Relaxed structures from a DFT study of interstitial Mg at the threading edge (a-type) dislocation in AlN (P63mc)

They can include metastable forms and reference structures, such as a clean host or a free molecule. Learned potentials proposed many of the starting structures, and made any amorphous part.

The defect in the dipole's cell (Al340MgN340, charge +2), relaxed in r2SCAN:
681
Lattice="26.4386 0 -0.0002 1.6211 26.9622 -0.0001 0 0 9.9566" pbc="T T T"
Al 20.66 13.539 0.006
Al 23.636 13.602 0.004
Al 22.123 16.163 0.014
Al 19.231 16.334 0.016
Al 24.98 16.526 0.007
Al 16.348 16.618 0
Al 20.775 18.926 0.03
Al 17.973 19.255 0.019
Al 26.297 19.366 0.008
Al 15.032 19.487 0
Al 23.301 19.089 0.083
Mg 22.416 22.123 1.001
N 24.362 22.028 1.722
N 8.955 9.052 1.819
N 22.262 24.313 1.84
N 18.973 0.138 1.891
N 22.239 0.16 1.887
N 15.665 0.294 1.897
N 25.578 0.339 1.886
N 2.449 0.49 1.889
N 12.335 0.515 1.897
N 5.755 0.634 1.893
N 9.038 0.659 1.896
N 20.6 2.808 1.885
N 17.365 2.855 1.891
N 23.846 2.854 1.888
N 0.704 2.998 1.888
N 14.076 3.017 1.894
N 4.019 3.163 1.891
N 7.374 3.334 1.897
N 10.724 3.257 1.895
N 19.027 5.49 1.887
N 22.207 5.482 1.886
N 15.831 5.585 1.892
N 25.405 5.557 1.889
N 2.206 5.712 1.893
N 12.564 5.791 1.898
N 5.51 5.935 1.903
N 9.012 6.229 1.925
N 17.604 8.235 1.881
N 20.654 8.168 1.882
N 23.721 8.203 1.883
N 26.77 8.332 1.882
N 14.608 8.404 1.878
N 3.317 8.542 1.875
N 11.718 8.679 1.856
N 6.17 8.826 1.85
N 19.178 10.902 1.879
N 22.168 10.877 1.881
N 25.148 10.989 1.88
N 16.232 11.07 1.879
N 1.641 11.21 1.879
N 13.332 11.318 1.872
N 4.549 11.441 1.867
N 7.461 11.642 1.853
N 10.452 11.595 1.855
N 20.666 13.553 1.879
N 23.624 13.623 1.881
N 17.745 13.725 1.883
N 26.519 13.893 1.887
N 14.851 13.983 1.881
N 3.007 14.094 1.876
N 11.937 14.212 1.87
N 5.95 14.267 1.867
N 8.951 14.309 1.865
N 22.117 16.171 1.868
N 19.23 16.34 1.89
N 16.366 16.65 1.891
N 24.953 16.58 1.902
N 1.462 16.76 1.882
N 4.427 16.915 1.874
N 13.439 16.861 1.88
N 7.436 16.993 1.872
N 10.454 16.977 1.874
N 20.699 18.881 1.885
N 17.961 19.293 1.901
N 26.257 19.407 1.885
N 15.028 19.508 1.886
N 2.834 19.552 1.876
N 12.017 19.632 1.881
N 5.89 19.651 1.877
N 8.961 19.68 1.878
N 20.441 21.774 1.871
N 16.974 22.053 1.903
N 27.503 22.128 1.882
N 13.757 22.233 1.894
N 4.247 22.259 1.884
N 7.417 22.33 1.885
N 10.582 22.324 1.888
N 18.87 24.517 1.909
N 25.671 24.663 1.887
N 2.516 24.798 1.885
N 15.529 24.762 1.9
N 5.778 24.926 1.888
N 12.255 24.926 1.894
N 9.017 24.981 1.891
N 23.257 19.244 1.951
Al 25.95 21.168 2.439
Al 18.974 1.978 2.466
Al 22.226 1.994 2.465
Al 15.688 2.111 2.47
Al 25.531 2.135 2.469
Al 2.399 2.285 2.47
Al 12.362 2.326 2.472
Al 5.725 2.441 2.47
Al 9.037 2.476 2.471
Al 20.613 4.617 2.47
Al 17.408 4.665 2.472
Al 23.821 4.662 2.471
Al 0.624 4.791 2.473
Al 14.159 4.817 2.474
Al 3.903 4.952 2.475
Al 10.834 5.046 2.5
Al 7.286 5.137 2.488
Al 19.105 7.288 2.478
Al 22.196 7.281 2.477
Al 16.042 7.383 2.479
Al 25.287 7.355 2.478
Al 1.908 7.5 2.48
Al 13.04 7.566 2.48
Al 4.881 7.693 2.481
Al 10.178 7.875 2.48
Al 7.658 7.99 2.502
Al 17.655 10.025 2.482
Al 20.665 9.955 2.482
Al 23.688 9.991 2.482
Al 26.682 10.127 2.481
Al 14.7 10.202 2.477
Al 3.18 10.337 2.476
Al 11.797 10.465 2.47
Al 6.073 10.588 2.473
Al 8.944 10.754 2.469
Al 22.162 12.647 2.488
Al 19.162 12.672 2.487
Al 25.143 12.768 2.487
Al 16.223 12.858 2.482
Al 1.613 13.007 2.479
Al 13.321 13.109 2.475
Al 4.533 13.219 2.474
Al 10.42 13.347 2.474
Al 7.461 13.388 2.474
Al 20.633 15.293 2.501
Al 23.637 15.375 2.5
Al 17.711 15.495 2.493
Al 26.499 15.69 2.487
Al 14.832 15.773 2.483
Al 2.996 15.878 2.477
Al 5.954 16.036 2.474
Al 11.913 15.984 2.478
Al 8.941 16.076 2.474
Al 22.101 17.856 2.503
Al 19.222 18.08 2.517
Al 16.41 18.438 2.494
Al 24.84 18.387 2.509
Al 1.383 18.543 2.479
Al 13.479 18.643 2.481
Al 4.395 18.693 2.472
Al 7.435 18.77 2.472
Al 10.474 18.755 2.475
Al 18.429 21.009 2.501
Al 2.709 21.328 2.467
Al 15.281 21.276 2.479
Al 5.856 21.433 2.469
Al 12.134 21.413 2.474
Al 8.995 21.463 2.471
Al 20.465 23.608 2.507
Al 24.101 23.745 2.468
Al 17.115 23.845 2.481
Al 27.373 23.915 2.464
Al 4.187 24.046 2.467
Al 13.842 24.023 2.475
Al 7.411 24.12 2.469
Al 10.619 24.115 2.472
Al 22.23 26.249 2.454
Al 18.899 26.355 2.471
Al 25.584 26.455 2.469
Al 2.459 26.59 2.468
Al 15.569 26.568 2.473
Al 5.755 26.723 2.468
Al 12.276 26.729 2.471
Al 9.021 26.782 2.47
Al 21.521 20.306 2.649
N 10.215 7.803 4.34
N 7.637 7.869 4.344
N 6.075 10.554 4.349
N 8.938 10.723 4.327
N 7.463 13.369 4.348
N 18.975 1.985 4.377
N 22.228 2.002 4.373
N 15.689 2.128 4.382
N 25.525 2.151 4.375
N 2.393 2.307 4.379
N 12.358 2.348 4.386
N 5.722 2.462 4.385
N 9.034 2.496 4.386
N 20.616 4.623 4.374
N 17.413 4.674 4.376
N 23.819 4.672 4.374
N 0.615 4.805 4.375
N 14.164 4.833 4.381
N 3.892 4.97 4.381
N 10.812 5.083 4.386
N 7.282 5.156 4.39
N 19.111 7.286 4.37
N 22.196 7.281 4.37
N 16.056 7.374 4.367
N 25.281 7.353 4.369
N 1.889 7.489 4.366
N 13.069 7.543 4.36
N 4.844 7.662 4.359
N 17.651 10.014 4.368
N 20.664 9.95 4.37
N 23.69 9.985 4.37
N 26.685 10.112 4.368
N 14.694 10.184 4.365
N 3.181 10.317 4.364
N 11.792 10.439 4.354
N 22.164 12.642 4.373
N 19.153 12.664 4.371
N 16.21 12.844 4.37
N 25.155 12.754 4.371
N 1.623 12.988 4.369
N 13.307 13.089 4.364
N 4.542 13.199 4.359
N 10.408 13.327 4.35
N 20.631 15.29 4.374
N 23.649 15.363 4.377
N 17.709 15.492 4.377
N 26.506 15.672 4.377
N 14.825 15.758 4.372
N 3.001 15.866 4.366
N 5.957 16.025 4.359
N 11.906 15.971 4.363
N 8.939 16.066 4.358
N 22.105 17.855 4.364
N 19.261 18.099 4.385
N 16.437 18.429 4.38
N 24.846 18.358 4.395
N 1.373 18.539 4.371
N 13.491 18.635 4.373
N 4.39 18.691 4.366
N 7.434 18.769 4.366
N 10.478 18.751 4.368
N 18.525 21.053 4.408
N 25.947 21.18 4.352
N 2.692 21.337 4.371
N 15.315 21.284 4.391
N 5.849 21.441 4.372
N 12.147 21.419 4.38
N 8.998 21.47 4.374
N 20.512 23.598 4.415
N 24.01 23.72 4.368
N 17.137 23.862 4.396
N 27.338 23.931 4.378
N 13.852 24.038 4.387
N 4.172 24.063 4.378
N 7.408 24.135 4.378
N 10.622 24.129 4.381
N 22.227 26.244 4.37
N 18.905 26.367 4.386
N 25.566 26.459 4.375
N 2.448 26.609 4.378
N 15.572 26.589 4.387
N 5.75 26.744 4.38
N 12.276 26.749 4.385
N 9.02 26.801 4.382
N 21.644 20.517 4.49
Al 18.954 0.188 4.948
Al 22.246 0.212 4.947
Al 10.718 3.294 4.949
Al 7.372 3.357 4.949
Al 12.565 5.803 4.937
Al 5.491 5.944 4.931
Al 8.98 6.296 4.864
Al 8.95 8.995 4.94
Al 15.646 0.335 4.96
Al 25.588 0.377 4.958
Al 2.457 0.524 4.958
Al 12.323 0.547 4.96
Al 5.757 0.659 4.957
Al 9.034 0.682 4.957
Al 20.6 2.839 4.954
Al 17.356 2.888 4.955
Al 23.853 2.89 4.953
Al 0.707 3.03 4.955
Al 14.066 3.05 4.955
Al 4.019 3.192 4.954
Al 19.029 5.505 4.957
Al 22.209 5.499 4.957
Al 15.834 5.6 4.954
Al 25.404 5.575 4.955
Al 2.196 5.726 4.951
Al 17.604 8.23 4.965
Al 20.655 8.168 4.965
Al 23.722 8.202 4.965
Al 26.768 8.326 4.963
Al 14.61 8.39 4.963
Al 3.309 8.524 4.962
Al 11.715 8.649 4.952
Al 6.177 8.781 4.954
Al 19.17 10.889 4.974
Al 22.169 10.865 4.974
Al 25.157 10.971 4.971
Al 16.219 11.051 4.969
Al 1.653 11.186 4.965
Al 13.315 11.293 4.962
Al 4.561 11.414 4.962
Al 7.467 11.611 4.959
Al 10.435 11.564 4.958
Al 20.659 13.534 4.986
Al 23.635 13.598 4.984
Al 17.728 13.704 4.978
Al 26.538 13.86 4.971
Al 14.828 13.955 4.969
Al 3.025 14.068 4.966
Al 5.963 14.245 4.962
Al 11.917 14.186 4.964
Al 8.946 14.29 4.96
Al 22.121 16.153 5.001
Al 19.227 16.323 4.997
Al 24.973 16.525 4.988
Al 16.349 16.62 4.979
Al 1.476 16.733 4.972
Al 13.425 16.838 4.971
Al 4.439 16.896 4.966
Al 7.44 16.98 4.963
Al 10.448 16.962 4.965
Al 23.267 19.093 5.05
Al 17.981 19.265 4.997
Al 26.261 19.379 4.979
Al 2.84 19.538 4.968
Al 15.036 19.489 4.981
Al 5.895 19.646 4.964
Al 12.019 19.623 4.97
Al 8.964 19.676 4.965
Al 20.28 21.777 5.02
Al 16.962 22.071 4.977
Al 27.532 22.145 4.955
Al 13.755 22.243 4.97
Al 4.256 22.269 4.96
Al 7.421 22.339 4.962
Al 10.583 22.332 4.965
Al 22.228 24.437 4.972
Al 18.844 24.57 4.976
Al 25.678 24.699 4.973
Al 2.525 24.828 4.964
Al 15.515 24.794 4.969
Al 5.784 24.949 4.961
Al 12.248 24.947 4.964
Al 9.018 24.999 4.961
Al 20.759 18.881 5.051
Al 24.515 22.096 5.1
N 11.718 8.679 6.834
N 6.171 8.826 6.828
N 8.955 9.052 6.798
N 13.332 11.319 6.85
N 4.55 11.44 6.845
N 7.461 11.642 6.831
N 10.453 11.595 6.833
N 11.938 14.212 6.848
N 5.951 14.266 6.845
N 8.951 14.309 6.843
N 7.438 16.993 6.85
N 27.529 22.13 6.845
N 18.964 0.162 6.864
N 22.24 0.182 6.861
N 15.663 0.299 6.876
N 25.575 0.338 6.865
N 2.448 0.49 6.867
N 12.335 0.516 6.875
N 5.754 0.634 6.871
N 9.038 0.659 6.874
N 20.599 2.815 6.865
N 17.361 2.863 6.867
N 23.848 2.861 6.865
N 0.704 2.998 6.866
N 14.075 3.019 6.872
N 4.019 3.163 6.87
N 7.374 3.334 6.875
N 10.724 3.258 6.873
N 19.026 5.493 6.865
N 22.208 5.484 6.864
N 15.829 5.588 6.87
N 25.406 5.559 6.866
N 2.206 5.712 6.871
N 12.563 5.792 6.876
N 5.51 5.935 6.881
N 9.011 6.229 6.903
N 17.604 8.237 6.86
N 20.655 8.17 6.861
N 23.721 8.204 6.861
N 26.77 8.333 6.86
N 14.608 8.406 6.856
N 3.317 8.542 6.854
N 19.179 10.906 6.858
N 22.168 10.88 6.859
N 25.147 10.991 6.859
N 16.234 11.074 6.857
N 1.642 11.209 6.857
N 20.668 13.562 6.859
N 23.623 13.629 6.861
N 17.749 13.733 6.862
N 26.521 13.892 6.864
N 14.851 13.984 6.859
N 3.009 14.092 6.853
N 22.119 16.199 6.857
N 19.239 16.363 6.87
N 24.962 16.577 6.882
N 16.367 16.652 6.868
N 1.467 16.756 6.859
N 4.43 16.914 6.852
N 13.44 16.861 6.858
N 10.455 16.977 6.852
N 20.729 18.951 6.9
N 23.288 19.231 6.911
N 17.965 19.3 6.874
N 26.278 19.397 6.854
N 15.031 19.508 6.866
N 2.842 19.55 6.856
N 12.019 19.632 6.86
N 5.893 19.651 6.855
N 8.962 19.68 6.856
N 20.29 21.773 6.936
N 24.395 21.987 6.879
N 16.969 22.056 6.881
N 13.758 22.233 6.872
N 4.255 22.261 6.857
N 7.42 22.331 6.861
N 10.583 22.324 6.865
N 22.24 24.414 6.895
N 18.87 24.533 6.892
N 25.643 24.654 6.872
N 2.509 24.797 6.869
N 15.53 24.764 6.88
N 5.778 24.927 6.867
N 12.255 24.926 6.873
N 9.018 24.981 6.869
Al 18.969 1.989 7.441
Al 22.23 2.004 7.44
Al 15.687 2.115 7.447
Al 25.53 2.135 7.444
Al 2.398 2.285 7.447
Al 12.361 2.327 7.45
Al 5.724 2.441 7.449
Al 9.037 2.477 7.449
Al 20.613 4.622 7.448
Al 17.406 4.67 7.449
Al 23.822 4.666 7.449
Al 11.798 10.466 7.448
Al 8.944 10.754 7.447
Al 4.401 18.692 7.45
Al 18.469 21.031 7.439
Al 26.001 21.162 7.405
Al 2.721 21.33 7.434
Al 5.86 21.434 7.445
Al 8.997 21.463 7.449
Al 20.501 23.602 7.44
Al 24.017 23.706 7.416
Al 27.353 23.91 7.429
Al 4.185 24.045 7.443
Al 7.411 24.12 7.447
Al 10.619 24.115 7.45
Al 22.224 26.286 7.416
Al 18.902 26.362 7.445
Al 25.572 26.448 7.431
Al 2.455 26.59 7.443
Al 15.57 26.57 7.45
Al 5.754 26.723 7.446
Al 12.276 26.73 7.449
Al 9.021 26.782 7.448
Al 0.624 4.791 7.451
Al 14.159 4.819 7.453
Al 3.903 4.952 7.453
Al 10.833 5.047 7.478
Al 7.286 5.137 7.466
Al 19.105 7.291 7.456
Al 22.196 7.283 7.456
Al 16.042 7.385 7.458
Al 25.288 7.357 7.457
Al 1.908 7.501 7.458
Al 13.04 7.567 7.459
Al 4.881 7.693 7.459
Al 10.179 7.875 7.458
Al 7.658 7.99 7.48
Al 17.656 10.028 7.46
Al 20.665 9.957 7.461
Al 23.688 9.993 7.461
Al 26.682 10.128 7.459
Al 14.701 10.204 7.455
Al 3.181 10.337 7.454
Al 6.074 10.587 7.451
Al 19.164 12.678 7.466
Al 22.162 12.651 7.467
Al 25.142 12.771 7.465
Al 16.226 12.863 7.46
Al 1.615 13.005 7.457
Al 13.322 13.109 7.453
Al 4.534 13.218 7.452
Al 10.42 13.347 7.452
Al 7.462 13.387 7.452
Al 20.638 15.308 7.478
Al 23.637 15.386 7.477
Al 17.72 15.508 7.47
Al 26.504 15.687 7.464
Al 14.834 15.775 7.46
Al 3 15.876 7.454
Al 5.956 16.035 7.452
Al 11.915 15.984 7.456
Al 8.943 16.076 7.453
Al 22.109 17.9 7.493
Al 19.247 18.116 7.493
Al 16.42 18.442 7.468
Al 24.854 18.389 7.474
Al 1.394 18.537 7.453
Al 13.482 18.643 7.459
Al 7.437 18.77 7.45
Al 10.476 18.754 7.453
Al 21.689 20.468 7.458
Al 15.287 21.279 7.453
Al 12.135 21.413 7.451
Al 17.123 23.846 7.454
Al 13.843 24.023 7.452
N 19.11 7.289 9.348
N 22.196 7.284 9.348
N 16.055 7.376 9.346
N 25.281 7.356 9.347
N 1.889 7.491 9.344
N 13.069 7.544 9.338
N 4.845 7.662 9.338
N 10.215 7.803 9.318
N 7.637 7.868 9.323
N 17.651 10.016 9.346
N 20.664 9.952 9.348
N 23.69 9.987 9.348
N 26.685 10.114 9.346
N 14.695 10.185 9.343
N 3.182 10.317 9.342
N 11.792 10.439 9.332
N 6.075 10.554 9.328
N 8.938 10.722 9.305
N 19.155 12.668 9.349
N 16.212 12.846 9.348
N 25.155 12.756 9.349
N 1.624 12.987 9.347
N 13.307 13.088 9.342
N 4.544 13.198 9.338
N 10.408 13.327 9.328
N 7.464 13.368 9.327
N 3.007 15.861 9.345
N 5.961 16.023 9.337
N 11.906 15.97 9.341
N 8.94 16.065 9.336
N 4.402 18.687 9.344
N 7.438 18.768 9.344
N 10.479 18.75 9.346
N 26.103 21.146 9.311
N 2.736 21.334 9.346
N 23.996 23.753 9.342
N 22.224 26.326 9.343
N 25.568 26.49 9.346
N 18.969 2.003 9.356
N 22.232 2.022 9.352
N 15.688 2.132 9.361
N 25.528 2.162 9.351
N 2.393 2.309 9.357
N 12.358 2.349 9.365
N 5.723 2.463 9.363
N 9.035 2.497 9.365
N 20.615 4.631 9.352
N 17.41 4.679 9.355
N 23.821 4.679 9.352
N 0.617 4.809 9.353
N 14.164 4.835 9.359
N 3.893 4.97 9.36
N 10.811 5.083 9.364
N 7.282 5.156 9.368
N 22.164 12.646 9.351
N 20.634 15.299 9.35
N 23.651 15.371 9.353
N 17.713 15.498 9.354
N 26.51 15.671 9.356
N 14.825 15.756 9.35
N 22.122 17.882 9.355
N 19.271 18.115 9.361
N 16.434 18.425 9.358
N 24.868 18.368 9.374
N 1.395 18.527 9.35
N 13.489 18.634 9.351
N 21.701 20.624 9.431
N 18.472 21.04 9.379
N 15.305 21.284 9.369
N 5.861 21.441 9.35
N 12.146 21.419 9.358
N 9.001 21.47 9.353
N 20.525 23.605 9.383
N 17.139 23.861 9.375
N 27.329 23.924 9.359
N 13.852 24.039 9.365
N 4.175 24.064 9.356
N 7.409 24.136 9.356
N 10.622 24.129 9.359
N 18.907 26.376 9.366
N 2.447 26.613 9.355
N 15.572 26.591 9.366
N 5.751 26.745 9.358
N 12.276 26.749 9.363
N 9.02 26.801 9.36
Al 8.981 6.296 9.842
Al 20.145 21.767 9.847
Al 18.944 0.216 9.931
Al 22.252 0.243 9.928
Al 15.645 0.339 9.937
Al 25.594 0.393 9.934
Al 2.458 0.526 9.936
Al 12.323 0.548 9.938
Al 5.758 0.66 9.935
Al 9.034 0.683 9.936
Al 20.599 2.848 9.931
Al 17.353 2.896 9.934
Al 23.856 2.9 9.932
Al 0.71 3.035 9.933
Al 14.066 3.051 9.933
Al 4.02 3.192 9.932
Al 10.718 3.295 9.927
Al 7.372 3.357 9.928
Al 19.028 5.509 9.936
Al 22.209 5.503 9.935
Al 15.832 5.603 9.932
Al 25.405 5.579 9.933
Al 2.197 5.727 9.929
Al 12.565 5.803 9.916
Al 5.492 5.945 9.91
Al 17.604 8.232 9.943
Al 20.654 8.17 9.944
Al 23.722 8.204 9.943
Al 26.769 8.327 9.941
Al 14.609 8.391 9.941
Al 3.31 8.525 9.94
Al 11.715 8.649 9.931
Al 6.177 8.781 9.933
Al 8.95 8.994 9.919
Al 25.157 10.973 9.949
Al 16.219 11.053 9.946
Al 1.653 11.185 9.944
Al 13.315 11.293 9.94
Al 4.562 11.413 9.94
Al 7.468 11.611 9.937
Al 10.435 11.563 9.936
Al 26.539 13.859 9.95
Al 14.828 13.954 9.947
Al 3.027 14.065 9.945
Al 5.964 14.244 9.941
Al 11.917 14.186 9.942
Al 8.947 14.29 9.939
Al 13.425 16.837 9.949
Al 4.444 16.894 9.944
Al 7.442 16.979 9.941
Al 10.449 16.961 9.943
Al 2.857 19.534 9.944
Al 5.902 19.645 9.942
Al 12.019 19.623 9.948
Al 8.966 19.676 9.943
Al 27.609 22.142 9.944
Al 13.75 22.243 9.948
Al 24.793 22.199 9.923
Al 4.277 22.271 9.942
Al 7.427 22.34 9.941
Al 10.584 22.333 9.943
Al 18.843 24.579 9.945
Al 22.217 24.554 9.856
Al 2.53 24.835 9.938
Al 15.514 24.796 9.945
Al 25.696 24.756 9.944
Al 12.248 24.948 9.942
Al 5.786 24.951 9.938
Al 9.019 25 9.939
Al 19.171 10.891 9.951
Al 22.169 10.868 9.952
Al 17.73 13.708 9.955
Al 1.484 16.727 9.952
Al 16.939 22.072 9.952
